Simulation summary

Q: What does r2SCAN shifted to the HSE06 gap give for Sr2BN2Cl [Pnma]?
A: The a-axis refractive index at 589 nm is 1.85, the refractive index along the b axis at 589 nm is 1.82 and the n (E ∥ c, λ = 589 nm) is 1.97.

Q: What does r2SCAN shifted to the HSE06 gap give for RbLiN2O6 [C2/c]?
A: The 589 nm refractive index for polarization 28° off the c-axis is 1.38, the refractive index along the b axis at 589 nm is 1.65 and the n (λ = 589 nm, E at 46° to a) is 1.65.

Q: What does r2SCAN shifted to the HSE06 gap give for Tl3Sc3HfS8 [R-3m]?
A: The ordinary refractive index at 589 nm is 2.91 and the n (E ∥ c, λ = 589 nm) is 2.97.

Task: estimate the r2SCAN+rVV10 shifted to the HSE06 gap result for C6H14N2O9 [C2/c].
Answer: refractive index n for 589 nm light polarised nearly normal to the b–c plane 1.43, refractive index along the b axis at 589 nm 1.56 and 589 nm refractive index for polarization 5° off the c-axis 1.67

Task: estimate the r2SCAN shifted to the HSE06 gap result for GaBiSeO6 [P-31c].
Answer: ordinary refractive index at 589 nm 2.21 and n (E ∥ c, λ = 589 nm) 2.25

Task: estimate the r2SCAN+U shifted to the HSE06 gap result for V2MgO4 [P1].
Answer: n (λ = 589 nm, E at 46° to a) 2.11, RI at 589 nm (vibration direction 36° from b) 2.18 and 589 nm refractive index for polarization 45° off the c-axis 2.27

Q: What does r2SCAN+rVV10 shifted to the HSE06 gap give for AmLi3Br6 [C2]?
A: The 589 nm refractive index for polarization 11° off the c-axis is 1.86, the refractive index along the b axis at 589 nm is 1.88 and the n (λ = 589 nm, E at 32° to a) is 1.88.

Task: estimate the r2SCAN shifted to the HSE06 gap result for Tl6MoO12 [R-3].
Answer: ordinary refractive index at 589 nm 2.91 and n (E ∥ c, λ = 589 nm) 2.82

Q: What does r2SCAN+rVV10 shifted to the HSE06 gap give for UYSe4 [C2/m]?
A: The n (λ = 589 nm, E at 5° to a) is 2.94, the refractive index along the b axis at 589 nm is 3.42 and the refractive index n for 589 nm light polarised almost normal to the a–b plane is 3.66.

Task: estimate the r2SCAN shifted to the HSE06 gap result for RbP3O8 [P-3].
Answer: ordinary refractive index at 589 nm 1.59 and n (E ∥ c, λ = 589 nm) 1.61

Q: What does r2SCAN shifted to the HSE06 gap give for AsP2O7 [P1]?
A: The RI at 589 nm (vibration direction 53° from b) is 1.73, the RI at 589 nm (vibration direction 37° from b) is 1.74 and the 589 nm refractive index for polarization 26° off the c-axis is 1.76.

Task: estimate the r2SCAN shifted to the HSE06 gap result for Ca2PF [Pmmn].
Answer: a-axis refractive index at 589 nm 2.81, refractive index along the b axis at 589 nm 2.67 and n (E ∥ c, λ = 589 nm) 2.51

Task: estimate the r2SCAN shifted to the HSE06 gap result for RhGeF6 [P-1].
Answer: n (λ = 589 nm, E at 55° to a) 1.58, RI at 589 nm (vibration direction 33° from b) 1.62 and 589 nm refractive index for polarization 49° off the c-axis 1.64

Q: What does r2SCAN+U shifted to the HSE06 gap give for cerium oxychloride (CeOCl) [P4/nmm]?
A: The ordinary refractive index at 589 nm is 1.99 and the n (E ∥ c, λ = 589 nm) is 1.95.

Q: What does r2SCAN shifted to the HSE06 gap give for Be3Os [I4/mmm]?
A: The ordinary refractive index at 589 nm is 4.76 and the n (E ∥ c, λ = 589 nm) is 5.99.

Q: What does r2SCAN shifted to the HSE06 gap give for CuLuSrSe3 [Cmcm]?
A: The a-axis refractive index at 589 nm is 2.78, the refractive index along the b axis at 589 nm is 2.69 and the n (E ∥ c, λ = 589 nm) is 2.77.

Task: estimate the r2SCAN+U shifted to the HSE06 gap result for NpNiLaO6 [P-31c].
Answer: ordinary refractive index at 589 nm 2.31 and n (E ∥ c, λ = 589 nm) 2.21

Q: What does r2SCAN+rVV10 shifted to the HSE06 gap give for strontium nitride iodide (Sr2NI) [P6_3/mmc]?
A: The ordinary refractive index at 589 nm is 2.32 and the n (E ∥ c, λ = 589 nm) is 2.39.

Task: estimate the r2SCAN shifted to the HSE06 gap with spin–orbit coupling result for CsICl3 [I4/mmm].
Answer: ordinary refractive index at 589 nm 3.74 and n (E ∥ c, λ = 589 nm) 2.17

In the lab, AlN (P63mc) shows a refractive index of 2.2 (at 400 nm, in the basal plane, 300 K). In the lab, AlN (hexagonal, P63mc) shows a refractive index of 2.2 (single crystal, at 589 nm, along c).
Q: What does r2SCAN shifted to the HSE06 gap give for aluminum nitride (AlN) [R3m]?
A: The ordinary refractive index at 589 nm is 2.03 and the n (E ∥ c, λ = 589 nm) is 2.05.

Q: What does r2SCAN shifted to the HSE06 gap with spin–orbit coupling give for BeTlRbBr4 [P2_1/m]?
A: The index of refraction for 589 nm light polarized perpendicular to the bc-plane is 1.91, the refractive index along the b axis at 589 nm is 1.94 and the n (E ∥ c, λ = 589 nm) is 1.94.

Task: estimate the r2SCAN+U shifted to the HSE06 gap result for VBa2O4 [Pnma].
Answer: a-axis refractive index at 589 nm 2.01, refractive index along the b axis at 589 nm 1.98 and n (E ∥ c, λ = 589 nm) 1.98

Task: estimate the r2SCAN+rVV10 shifted to the HSE06 gap result for C10H4O4Pb [P-1].
Answer: n (λ = 589 nm, E at 50° to a) 1.67, RI at 589 nm (vibration direction 6° from b) 2.03 and 589 nm refractive index for polarization 39° off the c-axis 2.22

Q: What does r2SCAN+rVV10 shifted to the HSE06 gap give for C16H22STi [P-1]?
A: The n (λ = 589 nm, E at 11° to a) is 1.78, the RI at 589 nm (vibration direction 34° from b) is 1.85 and the 589 nm refractive index for polarization 26° off the c-axis is 1.98.